Calculated properties

When SiCl3 on a ScSi(010) surface terminated by both Sc and Si atoms (indexed with c < a < b) is calculated with rev-vdW-DF2 (remark: the program warned about an electronic state; some starts fell apart, so it may be short-lived), the Bader net charge Q_ads is -1.12 e, the work function change upon adsorption at one adsorbate per 1.16 nm² is 1.06 eV and the highest harmonic vibrational frequency of the adsorbate is 441 1/cm.
When SiH2SiH2 adsorbed on the Ni/Si-terminated NiSi(111) surface is calculated with rev-vdW-DF2, the Bader net charge Q_ads is 0.19 e, the work function change upon adsorption at one adsorbate per 1.16 nm² is -0.18 eV and the highest harmonic vibrational frequency of the adsorbate is 2145 1/cm.
When CCHCHCCHC adsorbed on Rh(111) with a precoverage of 4.0 CO nm⁻² (surface cell area 1.01 nm²) is calculated with rev-vdW-DF2, the Bader net charge Q_ads is -0.62 e, the work-function difference between the surface with and without the adsorbate is -0.77 eV and the highest harmonic vibrational frequency of the adsorbate is 3068 1/cm.
When Al(OiPr)3 adsorbed on α-cristobalite SiO2(101) with 4.9 single silanols per nm² (non-dissociative adsorption, θ = 0.61 nm⁻²) is calculated with r²SCAN+rVV10, the sum of the net atomic Bader charges over the adsorbate is 0.10 e and the shift in the local vacuum level above the surface upon adsorption is -0.17 eV.
We ran r²SCAN+rVV10 on Al(NMe2)3 adsorbed on bare monoclinic HfO2(-111) (non-dissociative adsorption, θ = 0.76 nm⁻²) and found that its sum of the net atomic Bader charges over the adsorbate is 0.20 e and its shift in the local vacuum level above the surface upon adsorption is -0.42 eV.
We ran r²SCAN+rVV10 on the Br2/β-Si3N4(0001) adsorption system with site densities of 6.0 per nm² for NH2 and 6.0 per nm² for NH (non-dissociative adsorption, θ = 0.67 nm⁻²) and found that its sum of the net atomic Bader charges over the adsorbate is -0.30 e and its shift in the local vacuum level above the surface upon adsorption is 0.85 eV.
We ran r²SCAN+rVV10 on CF2 adsorbed on hydroxylated wurtzite ZnO(10-10), with 3.0 terminal OH, 3.0 bridging OH and 3.0 H2O per nm² (coverage 0.75 per nm², intact) (remark: at best metastable, as a reacted form is lower in r2SCAN+rVV10; a bond of the surface opens) and found that its sum of the net atomic Bader charges over the adsorbate is -0.03 e and its shift in the local vacuum level above the surface upon adsorption is 0.25 eV.
We ran rev-vdW-DF2 on Al(CH3CH(CH3)O)(N(CH3)2) adsorbed on Al-terminated Al3Ti(110) and found that its Bader net charge Q_ads is -0.77 e, its work function change upon adsorption at one adsorbate per 1.4 nm² is -0.93 eV and its highest harmonic vibrational frequency of the adsorbate is 3023 1/cm.